First-principles data

Ge, Bi–S defect pair ($\mathrm{Bi_{Ge}}$–$\mathrm{S_{Ge}}$), at the measured lattice, charge -1, atom: Bi with 4 Ge at 2.71 to 3.17 Å and 1 S at 3.19 Å, part of the defect / PBEsol ΔSCF on r2SCAN geometries (remark: such values missed their lab check, which had only other elements; one k-point can split like atoms by about 0.3 eV; the frozen core may make Bi's shifts too large; less sure, as charge may have moved towards the hole) / Bi 4f core-level shift with respect to Bi_Ge in the +1 charge state: -0.89 eV